DFT results

[r2SCAN molecular dynamics] Cl/Si(100) at a coverage of 10.2 atoms/nm² (starting from the clean p(2×2) buckled-dimer surface), one impact of a neutral 25 eV Xe atom, perpendicular incidence, target point 0.1 Å from the highest Si, line 1.85 Å from Cl lying 1.0 Å above the top and 0.10 Å from Si lying at the top, substrate at 0 K, depth zero at the host's highest atom and negative above it (remark: one trajectory, not a mean): potential energy change at 69.9 fs = 10.90 eV, potential energy change at 111.8 fs = 12.06 eV, potential energy change at 195.8 fs = 16.64 eV, potential energy change at 279.8 fs = 14.27 eV, potential energy change at 405.8 fs = 10.68 eV, potential energy change at 489.8 fs = 11.28 eV
[r2SCAN molecular dynamics] amorphous HfO2 (6.7 OH per nm²) after substitution of Cl for OH at 6.7 per nm², recoil ejection of HfCl4 from the surface, collective outward surface-normal recoil of 11.8 eV on HfCl4 with its co-shared ligands, 2 Hf-O and 4 Cl-Hf substrate bonds, Hf 2.37 Å below the highest atom, 1.19 nm² cell, 0 K, one trajectory (remark: a learned potential made the glass): potential energy change at 305.03 fs = 8.05 eV
[r2SCAN molecular dynamics] NH2/NH-bearing β-Si3N4(0001) (6.0 and 6.0 per nm² respectively) after 6.0 exchanges per nm² of NH2 for Cl, one impact of a neutral 50 eV Ar atom, normal incidence, impact parameters 0.08 Å to H (0.7 Å above the surface) and 0.49 Å to N (0.1 Å below), slab at 0 K, depth measured from the topmost host atom, positive inward (remark: one trajectory, not a mean): potential energy change at 0.8 fs = -0.02 eV, potential energy change at 5 fs = 0.04 eV, potential energy change at 9.2 fs = 0.45 eV, potential energy change at 13.4 fs = 1.73 eV, potential energy change at 17.6 fs = 5.30 eV, potential energy change at 22.1 fs = 11.97 eV